Calculated properties

formula  symmetry  system  functional  remark  result  experimental value
rutile TiO2  -  (110) film clamped to the lattice of WO2, space group Imma, the ideal rutile cell's axes a ≤ b  PBEsol on r²SCAN+rVV10 geometries  not checked against measurements  mean Born effective charge Z*aa of Ti 5.32 e; mean Born effective charge Z*bb of Ti 5.32 e; mean Ti Born charge Z* parallel to the c axis 7.28 e; mean Born effective charge Z*aa of O -2.66 e; mean Born effective charge Z*bb of O -2.66 e; mean O Born charge Z* parallel to the c axis -3.64 e  -
reaction Mo(C6H6)2* → Mo(cyclo[CCHCHCHCHCH])(C6H6)* + H* on Mo(110) precovered with 1.7 C6H6 per nm²  -  lateral cell area: 1.75 nm²  optB88-vdW//rev-vdW-DF2  the same calculation in rev-vdW-DF2 missed its lab check on clean surfaces' barriers; any barrier to entering the layer is left out  transition-state energy relative to the gas-phase reactant -0.66 eV  -
isolated neutral S–Sr atom pair  -  lowest electronic state found, relative to the separated-atom limit  scalar-relativistic MP2  not checked against measurements  interaction energy at a separation of 1.8 Å 2.813 eV; interaction energy at a separation of 2 Å -1.116 eV; interaction energy at a separation of 2.2 Å -2.844 eV  -
w-Al0.75Sc0.25N with Be at 6.25% of the metal sites and charge-balancing vacancies at 2.08% of the N sites  -  zero stress, one Al33Sc12Be3N47 special quasirandom structure (SQS), single-domain  DFT (LDA)  not checked against measurements  C11 301 GPa; C12 143 GPa; C13 128 GPa; C33 226 GPa; C44 92 GPa  -
gaseous HOCl⁻  -  doublet, in loosely held pieces, anion of: hypochlorous acid  ωB97X-D3(BJ)  -  harm. freq. (mode 1/4, ascending) 225 cm⁻¹; harm. freq. (mode 2/4, ascending) 583 cm⁻¹; harm. freq. (mode 3/4, ascending) 588 cm⁻¹; harm. freq. (mode 4/4, ascending) 3118 cm⁻¹  -
amorphous SiO2 surface bearing 4.1 OH groups per nm²  -  reaction OH* + OctPO3H2 → C8H18O3P* + H2O (OctPO3H2 = octylphosphonic acid), slab cell with a surface area of 2.90 nm²  optB88-vdW//r²SCAN+rVV10  not checked against measurements; one patch of a glass that a learned potential made; the slab has a lower form  ΔE_rxn (separated reactants → adsorbed products) -1.55 eV; reaction energy including product desorption, relative to the separated reactants -1.35 eV; energy required to desorb the gaseous product 0.20 eV  -
gaseous AlMe2(iPr)  -  name: isopropyldimethylaluminium  B2GP-PLYP-D3(BJ)//ωB97X-D3(BJ)  -  VIE 8.81 eV; AIE 7.89 eV  -
pristine bixbyite-type In2O3(111)  -  Cl atom (in Cl3Hf; bonded to Hf; Cl-Hf 2.32 Å) of the adsorbed product of the step HfCl4 → HfCl3* + Cl*, 0.56 nm⁻² coverage  r²SCAN ΔSCF on r²SCAN+rVV10 geometries  its lab check passed, but had no case like this; the product may have lower forms  Cl 2p3/2 binding energy (referenced to the vacuum level of the adsorbate-free surface, calibrated to one measured line) 203.68 eV  -
clean Ge(001)-(2×1) surface  -  reaction C2H4(g) → C2H4* (addition to dangling bonds; one C atom bonds to each site) at the two atoms of one dimer (bare Ge and bare Ge), lateral cell area of 2.56 nm²  HSE06-D3(BJ)//r²SCAN+rVV10  not checked against measurements  precursor-state adsorption energy before reaction (negative = bound) -0.73 eV; reaction energy relative to the separated reactants -1.43 eV  -
first transition state in the aqueous cleavage of the Ge-S bond of Ge(OH)3-SGeH3 (a cluster model of sulfur-passivated germanium) by HCl  -  3 further explicit waters, etchant at 1 mol/L, its parts already together, associative path; at this point: Ge-Cl forms and H transfer  ωB97M-V/SMD//B3LYP-D4  -  Wiberg bond order between the central Ge and the leaving S 0.57; IAO charge on the central Ge atom 1.47 e; q_IAO(leaving S) -0.26 e; Wiberg index of the developing Ge···Cl bond 0.60  -
Al_Hf in a stack of (010)-oriented m-HfO2 between (001)-oriented TiN electrodes with an O excess of 7.5 nm⁻²  -  interface #1, 3.4 Å from the electrode's outermost atomic layer, in the monoclinic phase of HfO2, CN = 7 (O), 9.4×10¹³/cm²  DFT-r2SCAN  one site in one model; the defect moves or rebonds away from this site; includes a wider rearrangement of the stack; not checked against measurements  defect formation energy with EF at the electrode's Fermi level, referenced to bulk fcc Al and hcp Hf 2.40 eV  -
gas-phase reaction SiH2(NHtBu)2 + NH3 → SiH(NH2)(NHtBu)2 + H2  -  -  transition-state theory on CCSD(T)//PBE0-D3(BJ)  not checked against measurements; the barrier from the reactants' complex may be much higher  common logarithm of the pseudo-unimolecular rate constant in s⁻¹ at 200 °C with the co-reactant at 100 Pa -14.2; common logarithm of the pseudo-unimolecular rate constant in s⁻¹ at 300 °C with the co-reactant at 100 Pa -11.5; common logarithm of the pseudo-unimolecular rate constant in s⁻¹ at 400 °C with the co-reactant at 100 Pa -9.5  -
4H-SiC  -  Al_{C} center, minimum-energy configuration at every charge state  DFT-r2SCAN  the same atoms are lower as another defect; its two charges lie on unlike sites or axes; not checked against measurements  charge-state transition level (0/-1) referenced to the VBM 1.53 eV; shift per unit pressure of the (0/-1) defect level measured from the valence band edge, ET − EV 9 meV/GPa; pressure coefficient of EC − ε(0/-1) -7 meV/GPa  SiC (4H, P63mc): defect level above the valence band = 190 meV (for Al, acceptor, shallower of two levels, thermal admittance spectroscopy)
oxygen vacancy complexed with hydrogen in the vicinity of the interface of amorphous Al2O3 with bixbyite-type In2O3(001)  -  in bixbyite In2O3, 7.3 Å from interface 1  DFT-r2SCAN  one site in one model; not checked against measurements  binding energy (positive if bound) relative to interstitial H 7.3 Å into the bixbyite In2O3 (Fermi level at the CBM of bixbyite In2O3) 0.14 eV  -
non-crystalline In-Ga oxide of metal composition In:Ga = 3:1  -  O atom (neighbours Ga at 2.01 Å (which has 5 O), In at 2.18 Å (6 O), In at 2.18 Å (5 O), In at 2.19 Å (6 O); 3.07 Å from the defect) at an O vacancy (charge +2; the missing O was bonded to 3 In and 1 Ga; nearest metals Ga at 1.9 Å, In at 2.3 Å, In at 2.5 Å, In at 2.5 Å and In at 3.4 Å), 1 eV broadening applied, energy calibrant: measured ZnO peak  r²SCAN with a full core hole  not checked against measurements; a learned potential made the glass; includes a lasting rearrangement of the glass  σ_peak (O K-edge absorption, 1st of 3 peaks) 1.27 Mb; O K-edge absorption cross section at the 2nd of 3 peaks 0.55 Mb; photoabsorption cross-section σ at the 3rd of 3 O K-edge peaks 0.87 Mb  -
non-crystalline Ga-Zn oxide of metal composition Ga:Zn = 1:1  -  Zn atom (neighbours O at 1.85 and 2.00 Å; nearest metal Ga at 2.71 Å; 2.17 Å from the defect) with the most spin in its sphere at an O vacancy (charge +1; the missing O was bonded to 2 Ga and 1 Zn; nearest metals Ga at 1.9 Å, Zn at 2.2 Å, Ga at 2.9 Å, Ga at 3.0 Å and Ga at 3.6 Å)  HSE06 on r²SCAN geometries  a learned potential made the glass; this form is never the stable one in HSE06  spin-up minus spin-down s-electron count in the atomic PAW sphere 0.086 electrons; p component of the local spin magnetization in the PAW sphere 0.068 electrons; l = 2 spin population in the atom's PAW augmentation sphere 0.002 electrons  -
O-deficient monoclinic Hf0.5Zr0.5O2 (P21/c) with 1.56% of O sites vacant and uncompensated  -  epitaxially strained to the (001) plane of the polar phase at +2% biaxial strain, in its own lowest-energy orientation, single Hf16Zr16O63 SQS  HSE06 on r²SCAN+rVV10 geometries  not checked against measurements  computed Eg (counting any defect levels) 2.41 eV  -
HF on the AlN(0001) surface with 3/4 ML OH and 1/4 ML H2O on the top Al atoms  -  associative (non-dissociative) adsorption at 1.00 nm⁻²  r²SCAN+rVV10  the slab has an unscreened polarization field; the surface is metastable, as it has a lower form; at best metastable, as a reacted form is lower in r2SCAN+rVV10  shortest H-bond distance r(H···O), adsorbate F-H donor 1.28 Å; largest F-H bond length change, adsorbed minus free molecule 0.147 Å  -
amorphous Al2O3 with 7.2 OH per nm²  -  reaction O-H* + WF6 → O-WF5* + HF at a full inhibitor layer of aniline (bound by aniline + OH* → C6H6N* + H2O; 4.5 per nm²), less one molecule per cell,, 1.11 nm² cell  rev-vdW-DF2//r²SCAN+rVV10  not checked against measurements; from a constrained structure, not a true saddle; one patch of a glass that a learned potential made; the slab has a lower form; the true top may be higher  apparent activation energy relative to the separated reactants 1.13 eV; activation barrier from the adsorbed state 1.64 eV; transition-state destabilization by the inhibitor (positive if raised), inhibited minus uninhibited surface at their respective best sites 1.59 eV  -
freestanding (100)-oriented monoclinic ZrO2 (P21/c) thin film with a thickness of 6 cation layers  -  after adsorption of 2 HCl per 28 Å² on each of the two surfaces  one-shot HSE06 on r²SCAN+rVV10 orbitals and geometries  not checked against measurements; sensitive to the arrangement of H; the k-mesh can miss a band edge  mean ionization potential (IP) of the top and bottom surfaces 8.64 eV; average electron affinity (EA) of the top and bottom surfaces 3.92 eV; computed Eg (counting any surface states) 4.72 eV  -
magnesium-doped wurtzite ZnO (50% of cation sites)  -  (0001) layer biaxially strained by +2%, one quasi-random Zn24Mg24O48 structure, one polar domain  DFT-r2SCAN  not checked against measurements  C11 197 GPa; C12 107 GPa; C13 102 GPa; C33 129 GPa; C44 54 GPa  -
gas-phase Si2H6 activation by Co(CH2CHCH2)(CO)2 through oxidative addition to yield Co(CH2CHCH2)(SiH3)2(CO)2  -  -  transition-state theory with Eckart tunneling on PBE0-D3(BJ)//ωB97X-D3(BJ)  the same calculation in ωB97M-V missed its lab check on rates; may be far slower at low pressure  base-10 logarithm of the limiting high-pressure rate constant k∞ in cm³ molecule⁻¹ s⁻¹ at 100 °C -19.1; base-10 logarithm of the limiting high-pressure rate constant k∞ in cm³ molecule⁻¹ s⁻¹ at 200 °C -18.1; base-10 logarithm of the limiting high-pressure rate constant k∞ in cm³ molecule⁻¹ s⁻¹ at 300 °C -17.5; base-10 logarithm of the limiting high-pressure rate constant k∞ in cm³ molecule⁻¹ s⁻¹ at 400 °C -17.1  -
Ca5Ge3  I4/mcm, #140  relaxed using the r2SCAN functional  r²SCAN + SOC  the structure isn't fully relaxed; its Fermi surface is small, so slight doping could change this greatly  ballistic conductance per unit area across the (001) plane 0.0459 ×10¹⁵ S/m²; ballistic conductance per unit area across the (100) plane 0.0405 ×10¹⁵ S/m²; ballistic conductance per unit area across the (110) plane 0.0415 ×10¹⁵ S/m²; ballistic conductance per unit area across the (101) plane 0.0423 ×10¹⁵ S/m²; ballistic conductance per unit area across the (111) plane 0.0422 ×10¹⁵ S/m²  -
the aqueous cleavage of the Si-H bond of Si(OSiH3)3-H (a cluster model of silicon's native oxide) by H2F3⁻  -  3 further explicit waters, etchant at 1 mol/L, associative path  ωB97M-V/SMD//B3LYP-D4  this method missed its lab check  relative free energy of the product complex (PC) at 25 °C, with the sum of the isolated reactants set to zero -82.9 kJ/mol  -
isolated neutral N–Sc atom pair  -  lowest electronic state obtained, classical binary collision, repulsive part of the potential only, energy in the centre-of-mass frame  scalar-relativistic LDA  not checked against measurements  σm at 100 eV 1.93 Å²  -
bromellite (BeO)  -  V_{Be}-Cu_{Be} associate, at the energy minimum of the migration path  DFT-HSE06  a rival form or path lies close; not checked against measurements  relaxation volume in charge state -2 with the Fermi level at the valence band maximum 13.3 Å3; relaxation volume in charge state -2 with the Fermi level at the conduction band minimum -2.7 Å3  -
GaAs  -  Cr_{Ga} center, net magnetization 3 μB (q = 0), 4 μB (q = -1)  HSE06 + one-dimensional multiphonon theory  from an extrapolated curve; other routes probably dominate; such values missed their lab check badly, and real capture can be far faster  direct multiphonon hole capture cross-section at 300 K, charge state -1 7.6e-19 cm²; direct multiphonon hole capture cross-section at 150 K, charge state -1 3.4e-21 cm²; direct multiphonon hole capture cross-section at 450 K, charge state -1 1.4e-17 cm²; hole capture coefficient Cp at 300 K by direct multiphonon capture, initial charge state -1 1.2e-11 cm³/s; activation energy of the hole capture cross section near 300 K for charge state -1 0.20 eV  -
GeSi3  P-4m2, #115  Ca_{Si} center, ordered alloy, Wyckoff position 2g with 2 Si and 2 Ge neighbors at an average distance of 2.38 Å  DFT-r2SCAN  -  distance between Ca and its nearest neighbor Si in the -1 charge state 2.85 Å; off-centre displacement of the Ca atom at charge -1 0.92 Å; distance between Ca and its nearest neighbor Si in the -2 charge state 2.83 Å; off-centre displacement of the Ca atom at charge -2 1.01 Å  -
reaction Ru(Me-amd)2(CO)2* + O* → Ru(CH3NC(CH3)NCH2)(Me-amd)(CO)2* + OH* on Ru(0001)  -  Me-amd: N,N'-dimethylacetamidinate  r²SCAN+rVV10//rev-vdW-DF2  this method puts whole depositions too far uphill  ΔE of reaction with adsorbates at infinite separation -0.90 eV  -
cleavage reaction C2H2(a) → 2 CH(a) at the Ru/Si-terminated RuSi(110) surface (structure type CsCl)  -  -  harmonic transition-state theory on RPBE//rev-vdW-DF2  -  base-10 logarithm of the forward reaction rate constant in s⁻¹ at 200 °C -0.3; base-10 logarithm of the forward reaction rate constant in s⁻¹ at 300 °C 2.1; base-10 logarithm of the forward reaction rate constant in s⁻¹ at 400 °C 3.8; log₁₀(k_−1/s⁻¹), reverse step, per site with θ = 1 for each reacting adsorbate, T = 300 °C 7.1; log10 of the reactive sticking coefficient at 300 °C -6.0  -
transition state for the gas-phase addition reaction MoO2F2 + HI → MoO(OH)F2I  -  singlet pathway  ωB97X-D3(BJ)  -  r(H–I) for the bond being broken 1.90 Å; breaking-bond H-I MBO 0.50; interatomic distance R(Mo-I) of the incipient bond 3.08 Å; BO_Mayer(Mo–I) of the forming bond 0.56; interatomic distance R(H-O) of the incipient bond 1.23 Å; BO_Mayer(H–O) of the forming bond 0.42  -
Pd vacancy defect on the Fe2P-type Pd2Si(10-10) surface terminated by both Pd and Si atoms  -  most stable termination, unreconstructed  DFT-r2SCAN  not checked against measurements; the vibrations may not be converged with the k-points; a lower path may exist; the crystal distorts easily, so it may depend on the cell; may be far off, as the crystal is nearly unstable  Vineyard prefactor for hopping across [001] 53 THz  -